Calculated properties

| crystal | space group | case | theory | remark | work function [eV] |
|---|---|---|---|---|---|
| NbPtS2Se2 | #6 | nanosheet, N = 2 layers | DFT (PBEsol) | doubtful | 5.09 |
| PdAu3Al | #12 | (110) face, 11.4 Å thin film | BEEF-vdW | - | 4.92 |
| AuAg4Sn | - | (010) film, about 9 Å thick (on the ordered crystal's own axes), with Sb for the outermost Sn | HSEsol | - | 4.48 |
| MgYPd | - | thin film exposing the (001) face, about 13 Å thick, orientation given in the ordered crystal's axes, with ytterbium in place of the outermost yttrium | hybrid DFT (HSE06) | - | 2.82 |
| Mg3Au2In | P4/mmm | (110) surface, 9.4 Å film | v2-sregTM | - | 4.12 |
| Zr3C | R-3m | (11-20) surface, 8.1 Å film | DFT (PBEsol) | - | 3.22 |
| La2FeSnO6 | #148 | (11-20) face, 8.7 Å thin film | r2SCAN+rVV10 | not the ground state; doubtful: the cell's symmetry or starting geometry may have kept it from a lower structure | 4.65 |
| TaFePt2 | #139 | (100) face, 7.7 Å thin film | hybrid DFT (HSE06) | doubtful | 4.91 |
| Ti3Cu4Si2 | #189 | (10-10) face, 10.5 Å thin film | DFT (PBEsol) | - | 3.72 |
| Mn2Ge | I4/mmm | (001) surface, 12.3 Å film | hybrid DFT (HSE06) | - | 3.55 |
| VPt2Pd6 | #69 | (100) face, 7.7 Å thin film | MS-PBEl | - | 4.82 |
| CsMo3Te3 | - | thin film exposing the (10-10) face, roughly 9 Å in thickness, outermost Cs sites occupied by Rb | rVV10 | doubtful | 3.15 |
| Cu3Si2 | #166 | (10-11) face, 9.3 Å thin film | DFT (PBEsol) | - | 4.63 |
| ordered Sn0.5Ge0.5 | #51 | (001) face, hydrogen-terminated film, 12.3 Å thick | DFT (PBEsol) | - | 4.50 |
| ZrTiSi | #139 | (001) face, 22.0 Å thin film | DFT (PBEsol) | - | 3.31 |
| V2CuGa | P21/m | (010) surface, 9.4 Å film | HISS | - | 3.81 |